compound, space group, system, method, remark, result, measured
sodium yttrium fluoride, R-3m, +1% uniaxial strain along [0001], rVV10, -, calculated electronic band gap 6.4 eV, -
MoSeTe, -, "freestanding sheet, +0.75% uniaxial strain in its plane, at right angles to a shortest lattice vector", DFT (PBE), -, calculated minimum direct band gap 1.252 eV, -
WC-type tantalum nitride, -, -4.5% biaxial strain in the (0001) plane, DFT (PBEsol), -, density of electronic states g(E) within roughly 0.2 eV on either side of the Fermi level 0.029 states/eV per atom; E_strained − E_unstrained 124.3 meV atom⁻¹; average in-plane stress (tensile positive) -44.53 GPa, -
NbRuO4, Cmmm, -, DFT (r2SCAN), -, density of electronic states g(E) within roughly 0.2 eV on either side of the Fermi level 0.367 states/eV per atom; spin polarisation near the Fermi level -68.73 %; maximum spin magnetic moment on a single atom 0.983 μB, -
ScInGa2O6, R3, +0.75% biaxial strain in the (0001) plane, DFT (r2SCAN), -, calculated electronic band gap 3.1 eV, -
AlB2N3, Cmc2_1, at 16 GPa, PET-MAD-S 1.6 (machine-learned potential), -, volume per atom 7 Å3/atom, -
Nb2SrPbO6, P4/mmm, -, MACE-MPA-0 (machine-learned potential), -, volume per atom 14 Å3/atom, -
PtMoTi2Si4, Pm, +2% biaxial strain in the (001) plane, DFT (r2SCAN), -, calculated electronic band gap 0.0 eV, -
ZrPb2GeO6, Amm2, -3.6% biaxial strain in the (100) plane, DFT (r2SCAN), -, volume per atom 13 Å3/atom, -
In2AgLiSe4, I-4, -, PET-OMat-S (machine-learned potential), -, C44 19.67 GPa, -
Al2BiLuO6, R3, -, DFT (PBE), -, lattice parameter along the a axis 5.342 angstrom; lattice constant c 13.20 angstrom; D_calc 8.153 g cm⁻³; mean nearest-neighbour (NN) spacing 1.986 angstrom, -
Ga2NbTi, Pmmm, "-2.25% biaxial strain in the (001) plane, other dimensions held", DFT (LDA), -, density of electronic states g(E) within roughly 0.2 eV on either side of the Fermi level 0.460 states/eV per atom; average Fermi velocity 4.969 10⁵ m/s; E_strained − E_unstrained 19.68 meV atom⁻¹; average in-plane stress (tensile positive) -9.281 GPa, -
Tl2ClBr, Fd-3m, -, DFT (PBE), doubtful: it includes the strain energy of another functional's geometry, ΔE relative to the R-3m configuration 0.204 meV atom⁻¹, -
Au3Ca, I4/mmm, -, DFT (PBE), -, density of electronic states g(E) within roughly 0.2 eV on either side of the Fermi level 0.343 states/eV per atom; average Fermi velocity 9.150 10⁵ m/s, -
CrAgLiF6, P-31c, -, DFT (r2SCAN), -, maximum spin magnetic moment on a single atom 2.730 μB, -
MnFeSb, P4/nmm, -, PET-OMat-S (machine-learned potential), -, shear modulus (VRH average) 35.43 GPa; Hill Young's modulus EH 93.53 GPa; C11 146.8 GPa; C12 40.29 GPa; C13 64.09 GPa; C33 152.3 GPa, -
Zr2Ni2ZnGe, Amm2, +1% uniaxial strain along [010], DFT (PBE), -, lattice parameter along the a axis 8.177 angstrom; b-axis lattice constant 5.180 angstrom; lattice constant c 8.788 angstrom; D_calc 7.813 g cm⁻³; mean nearest-neighbour (NN) spacing 2.610 angstrom; smallest first-neighbour distance of zirconium 2.809 angstrom, -
Ca3SiTe, P-6m2, -, DFT (PBEsol), -, shear modulus (VRH average) 16.16 GPa; Hill Young's modulus EH 42.34 GPa; Poisson's ratio (Hill) 0.310; isotropic aggregate VP 4.321 km/s; polycrystalline transverse sound velocity 2.268 km/s; Debye temperature from elastic constants 245.3 K, -
vanadium disulfide, -, "freestanding sheet, on the lattice of NbS2", DFT (LDA), -, E_vac − EF 6.3 eV, -
LiNd2Co2, P4/mbm, -, DFT (PBE), -, lattice parameter along the a axis 7.348 angstrom; lattice constant c 3.957 angstrom, -
Al2GaBAs4, P3m1, -, vdW-DF2, doubtful: the gap is so narrow that the bands may be inverted, electron effective mass 0.09 m₀, -
dhcp cobalt, -, -, DFT (PBEsol), -, net magnetic moment μ 1.6 μB per atom, "Co (fcc, Fm-3m): saturation moment per atom 1.74 μB (saturation magnetization)"
Al2LuYO6, P2_1/c, -, SevenNet-l3i5 (machine-learned potential), -, volume per atom 12 Å3/atom, -
SnTiPb2O6, Amm2, -, DFT (PBEsol), -, formation enthalpy -1.9 eV/atom, -